Computed values

1. filled skutterudite Ru4BaSb12 (110), top layer half a plane of Sb, then Ru2Sb2: r²SCAN work function 4.66 eV
2. In2Rh3S2 shandite (10-11), top layer RhIn, then S: r²SCAN work function 4.18 eV
3. tetragonal PtPd2Co (101) in No. 99, top layer Pd, then Co and, on the other side, top layer Pd, then Pt: r²SCAN mean surface energy 1.83 J/m², mean tensile surface stress averaged over directions 1.5 N/m
4. tetragonal CdBeSi2As4 (110) in No. 82, top layer As, then BeSi, from the bulk band edges: r²SCAN electron affinity 3.97 eV
5. gamma-yttrium pyrosilicate, carbon dopant on an oxygen site (CO), 2a site, fractional coordinates 0, 0, 0, growth limit where the defect forms most readily: r2SCAN with HSE06 band edges (remark: further charges may be stable) formation energy with Fermi level in mid gap 3.68 eV
6. Cu2MgSiSe4 in Pmn21, Si on Mg's site, in the growth that favours it most: r2SCAN with HSE06 band edges formation energy with Fermi level in mid gap 1.99 eV
7. triclinic W2La2O9 (010) in No. 2, top layer W, then 2 O, from the bulk band edges: HSE electron affinity 3.80 eV
8. Si (silicon), migration of the tungsten interstitial, 1+ charge state, unpaired electrons: 1: HSE (remark: If the spin changes on the way, to 3 unpaired electrons, the barrier in r2SCAN could be as low as 2.05 eV; If the spin changes on the way, to 3 unpaired electrons, the barrier in HSE06 could be as low as 1.92 eV) migration barrier (in all three dimensions) 2.14 eV
9. triclinic CaMnP2O7 (calcium manganese pyrophosphate) in No. 2, (100) facet, top layer O, then O, from the bulk band edges: HSE electron affinity 2.25 eV
10. chalcopyrite beryllium silicon nitride in No. 122, antisite beryllium on the silicon sublattice (BeSi): r2SCAN with HSE06 band edges zero phonon line (electron capture at charge -1) 2.57 eV, relaxation energy (electron capture at charge -1) 1.12 eV, mean phonon energy (electron capture at charge -1) 84 meV, lower bound on the Huang Rhys factor (electron capture at charge -1) 13.4, classical barrier to nonradiative capture (electron capture at charge -1) 0.46 eV, emission peak if radiative (electron capture at charge -1) 1.44 eV
11. LaRh2Bi2 in P21/m, (001) surface, ending in half a plane of La over Bi and, on the other side, ending in half a plane of La over Rh: r²SCAN mean surface energy 1.02 J/m², mean tensile surface stress averaged over directions 0.4 N/m
12. lanthanum hafnate pyrochlore, lanthanum vacancy (VLa), growth conditions giving the lowest defect formation energy: r2SCAN with HSE06 band edges formation energy with Fermi level in mid gap -0.40 eV
13. rhombohedral TaP2Se6 in No. 146: r2SCAN+rVV10 nearest neighbours (P–P) 2.20 Å, nearest neighbours (P–Se) 2.21 Å, nearest neighbours (Ta–Se) 2.55 Å
14. (FexNi1−x)2MnAl (x = 0.25) in No. 139, randomly substituted solid solution: r²SCAN mixing energy 2.3 meV/atom, interaction parameter 0.025 eV per shared site, net spin moment 1.33 μB/atom, density 6.84 g/cm³, volume above Vegard's law -1.8 %
15. SrYPd4In2 in P-6m2, (0001) surface, ending in half a plane of Sr over Pd: r²SCAN surface energy 0.88 J/m²
16. monoclinic BaCuSe2O6 (201) in No. 15, top layer half a plane of Ba, then SeO: r²SCAN mean surface energy 0.31 J/m², filled surface states above valence top 0.28 eV, mean tensile surface stress averaged over directions -0.1 N/m